trigonal Fe5GeSi4 [P-3m1] by r2SCAN → volume per atom 10.6 A^3/atom